HfS6TaV (space group R3), constrained to the VHfTaSe6 lattice
functional: v2-sregTM
DOS near EF (about ±0.2 eV): 0.566 states/eV per atom
degree of spin polarisation around EF: 99.97 %
max. atomic spin moment ms: 1.677 μ_B

CuMgSe4Zn2 (space group I-42m), ε_[100] = -1%, uniaxial
functional: GGA-PBEsol
remark: doubtful: the average over energy may be far from the value at the Fermi level itself, and can even change the other way
DOS near EF (about ±0.2 eV): 0.610 states/eV per atom

BaCrO6SnSr (space group F-43m)
functional: SCAN
DOS near EF (about ±0.2 eV): 0.485 states/eV per atom
degree of spin polarisation around EF: 100 %
max. atomic spin moment ms: 2.007 μ_B

purple gold (Al2Au), (111) in-plane biaxial strain of -2%
functional: HSEsol
DOS near EF (about ±0.2 eV): 0.256 states/eV per atom
average vF: 12.31 10⁵ m/s